First-principles data

Compound & System & Method & Remark & Result \\
\hline
the CsCl-type NiAl(110) / about 10 Å of melt-quenched TaN / CsCl-type NiAl(110) junction & the lowest in energy of 3 small samples, listed from the bottom up, close-packed rows parallel & PBEsol & the same calculation in r2SCAN missed its lab check; a learned potential made the glass & W_sep (rigid) at the weakest rigid cut 3.50 J/m²; work of separation after relaxation at the weakest rigid cleavage plane 2.34 J/m²; rigid work of separation (between the lower NiAl and the TaN) 3.68 J/m²; rigid work of separation (between the TaN and the upper NiAl) 3.50 J/m² \\
fcc Ir(111) / ~10 Å melt-quenched W2C / fcc Ir(111) junction & the lowest in energy of 3 small samples, listed from the bottom up, close-packed rows parallel, the two leads aligned & r2SCAN & this method missed its lab check; a learned potential made the glass & W_sep (rigid) at the weakest rigid cut 4.14 J/m²; work of separation after relaxation at the weakest rigid cleavage plane 3.97 J/m²; rigid W_sep at the lower Ir/W2C interface 6.13 J/m²; unrelaxed Wad, W2C/upper Ir 6.10 J/m² \\